PBEsol predicts that FeMnPt$_3$Ni$_4$ intermetallic in Imm2 has an average bond length from Mn to its 12 closest atoms of 2.606 Å.